When ordered Si$_{0.5}$Ge$_{0.5}$ (R3, no. 146) (under an applied pressure of 5 GPa) is calculated with GAM, the volume is 19.0 Å³ per atom. We ran DFT (PBEsol) on LiAg$_{3}$Ge$_{2}$O$_{6}$ (P2$_{1}$, no. 4) (remark: doubtful: the gap is so narrow that the bands may be inverted) and found that its hole mass (harmonic mean over directions) is 2.176 m_e. When Ti$_{2}$RuCu (P4/mmm, no. 123) is calculated with SevenNet-0 (machine-learned potential), the lowest optical phonon at the zone centre (negative if imaginary) is 37.39 cm⁻¹. When NbTiS3Te (P3m1) is calculated with rVV10, the lowest optical phonon at the zone centre (negative if imaginary) is 23.92 cm⁻¹. We ran MACE-MPA-0 (machine-learned potential) on NbV3Au4Al4 (C2/m) (remark: not the ground state) and found that its bulk modulus is 133 GPa. When TaNb$_{2}$Mo$_{5}$ (I4/mmm, no. 139) ((001) plane strained biaxially by -1%) is calculated with PET-OMat-S (machine-learned potential), the lowest optical phonon at the zone centre (negative if imaginary) is 125.6 cm⁻¹. We ran HISS on W2Cu3Zn (P4/mmm) and found that its density of states within about 0.2 eV of the Fermi level is 0.323 states/eV per atom. We ran LDA (VWN) on ZnTaN$_{2}$ (P4/mmm, no. 123) (keeping the MgTaN$_{2}$ lattice) and found that its density of states within about 0.2 eV of the Fermi level is 0.204 states/eV per atom and its mean Fermi velocity is 8.215 10⁵ m/s. When NiCuAs$_{2}$ (P$\bar{3}$m1, no. 164) is calculated with GAM, the volume is 16.0 Å³ per atom. When BiAsO$_{4}$ (bismuth arsenate) (I4$_{1}$/a, no. 88) (-1.5% biaxial strain in (110), no Poisson relaxation) is calculated with hybrid DFT (HSE06), the theoretical band gap is 4.44 eV. When Hf$_{2}$AlN MAX phase (P6$_{3}$/mmc, no. 194) is calculated with DFT (PBEsol) (remark: without LO-TO splitting), the highest zone-center phonon is 548 cm⁻¹. When WSi2C3 (Imm2) (+1.5% uniaxial strain along [001]) is calculated with DFT (PBEsol), the density of states within about 0.2 eV of the Fermi level is 0.474 states/eV per atom, the energy relative to the unstrained cell is 1.753 meV/atom and the uniaxial stress, positive in tension is 3.467 GPa.